Computed values

PBE0-D3(BJ)//ωB97X-D3(BJ) predicts that the gas-phase dissociative ionization e⁻ + tBuI → tBu + I⁺ + 2 e⁻ (parent molecule: tert-butyl iodide) has a minimum energy thermochemically required for the reaction at 0 K of 12.56 eV.